Compound  Symmetry  System  Functional  Remark  Result
TiVO<sub>4</sub>  Pc, no. 7  -  r²SCAN  -  DOS within ~0.4 eV of E<sub>F</sub> 0.297 states/eV per atom; spin polarization near the Fermi level 99.44 %; highest spin moment of any atom 1.012 Bohr magnetons
SrSiP2  P3m1  -  LDA  doubtful  DOS within ~0.2 eV of E<sub>F</sub> 0.271 states/eV per atom
LaZrNO<sub>2</sub>  Pmma, no. 51  -  PBEsol  -  volume per atom 14.2 Å³ per atom
CrNbS<sub>4</sub>  Cmmm, no. 65  -  LDA  -  net magnetization 0.36 μB/atom
SnW<sub>2</sub>MoS<sub>8</sub>  P3m1, no. 156  -  GFN1-xTB (tight binding)  doubtful: it relaxed to a cell whose proportions differ from the given one's by over 8%  incompressibility 69 GPa
CaMgF<sub>4</sub>  Pmn2<sub>1</sub>, no. 31  -  PBE  -  formation enthalpy -3.58 eV per atom
Ta2Te3S  -  sheet, on the lattice of Mo2Te3S  PBEsol  -  DOS within ~0.2 eV of E<sub>F</sub> 0.909 states/eV per atom
TaNbSb<sub>2</sub>  Imm2, no. 44  -  PBEsol  -  crystal density 10.38 g/cc; average nearest-neighbor distance ⟨d<sub>NN</sub>⟩ 2.772 Å; cell parameter a 3.686 Å; unit-cell parameter b 3.712 Å; c 12.10 Å; average Sb-site bond length (6 nearest neighbors) 2.781 Å